Computed values

DFT (r2SCAN) predicts that CdIn2GeN4 in I-42m has an elastic constant (C11) of 211 GPa, an elastic constant (C12) of 122 GPa, an elastic constant (C13) of 128 GPa, an elastic constant (C33) of 178 GPa, an elastic constant (C44) of 94.9 GPa and an elastic constant (C66) of 88.3 GPa. DFT (r2SCAN) predicts that La5Cu4AuAl15 in I4mm has an elastic constant (C11) of 159 GPa, an elastic constant (C12) of 35.5 GPa, an elastic constant (C13) of 64.2 GPa, an elastic constant (C33) of 136 GPa, an elastic constant (C44) of 68.5 GPa and an elastic constant (C66) of 58.9 GPa. DFT (r2SCAN) predicts that BaIn3Sn in Imm2 has an elastic constant (C44) of 20.9 GPa, an elastic constant (C55) of 24.8 GPa and an elastic constant (C66) of 14.4 GPa. DFT (r2SCAN) predicts that YCuAuSi2 in I-4m2 has an elastic constant (C11) of 205 GPa, an elastic constant (C12) of 64.9 GPa, an elastic constant (C13) of 94.9 GPa, an elastic constant (C33) of 230 GPa, an elastic constant (C44) of 82.9 GPa and an elastic constant (C66) of 48.7 GPa. r2SCAN+U predicts that MnCr2F8 in I-42m has an elastic constant (C11) of 180 GPa, an elastic constant (C12) of 114 GPa, an elastic constant (C13) of 86.1 GPa, an elastic constant (C33) of 123 GPa, an elastic constant (C44) of 37.0 GPa and an elastic constant (C66) of 69.3 GPa. DFT (r2SCAN) gives Mg5ZnGa in P4/mmm an elastic constant (C11) of 69.6 GPa, an elastic constant (C12) of 28.3 GPa, an elastic constant (C13) of 35.3 GPa, an elastic constant (C33) of 58.8 GPa, an elastic constant (C44) of 26.5 GPa and an elastic constant (C66) of 27.0 GPa. DFT (r2SCAN) predicts that BaYSi4 in Pbam has an elastic constant (C11) of 93.3 GPa, an elastic constant (C12) of 71.8 GPa, an elastic constant (C13) of 35.0 GPa, an elastic constant (C22) of 88.9 GPa, an elastic constant (C23) of 38.6 GPa and an elastic constant (C33) of 107 GPa. DFT (r2SCAN) predicts that Ag2TeO4 in C2/m has an elastic constant (C11) of 164 GPa, an elastic constant (C12) of 60.2 GPa, an elastic constant (C13) of 115 GPa, an elastic constant (C22) of 231 GPa, an elastic constant (C23) of 61.4 GPa and an elastic constant (C33) of 172 GPa.